[ωB97M-V/SMD//B3LYP-D4] the sixth transition state in the aqueous cleavage of the Si-N bond of Si(NH2)F2-NH2 (a cluster model of silicon nitride) by water (helped by H3PO4), 3 further explicit waters, etchant at 1 mol/L, associative path; at this point: Si-O forms and H transfer: Si-N Wiberg bond order (bond to the leaving group) = 0.49, intrinsic atomic orbital charge on the central Si = 1.94 e, intrinsic atomic orbital charge on the leaving N = -0.76 e, Si-O Wiberg bond order (forming bond) = 0.08
[ωB97M-V/SMD//B3LYP-D4] the intermediate in the aqueous cleavage of the Si-N bond of Si(CH2SiH3)(OH)2-NHSiH3 (a cluster model of SiCN) by HF2⁻, 3 further explicit waters, etchant at 1 mol/L, associative path; at this point: adduct: Si-N Wiberg bond order (bond to the leaving group) = 0.40, intrinsic atomic orbital charge on the central Si = 1.80 e, intrinsic atomic orbital charge on the leaving N = -0.95 e, Si-F Wiberg bond order (new bond) = 0.50
[ωB97M-V/SMD//B3LYP-D4] first intermediate in the aqueous cleavage of the Si-N bond of Si(NHSiH3)3-NH2 (a cluster model of silicon nitride) by HO2⁻ (keeping its O-O bond), 3 further explicit waters, etchant at 1 mol/L, associative path; at this point: adduct: Si-N Wiberg bond order (bond to the leaving group) = 0.69, intrinsic atomic orbital charge on the central Si = 1.68 e, intrinsic atomic orbital charge on the leaving N = -0.98 e, Si-O Wiberg bond order (new bond) = 0.45
[ωB97M-V/SMD//B3LYP-D4] fourth intermediate in the aqueous cleavage of the Si-N bond of Si(NH2)F2-N(SiH3)2 (a cluster model of silicon nitride) by water, 3 further explicit waters, in pure water, associative path; at this point: adduct: Si-N Wiberg bond order (bond to the leaving group) = 0.41, intrinsic atomic orbital charge on the central Si = 1.87 e, intrinsic atomic orbital charge on the leaving N = -1.09 e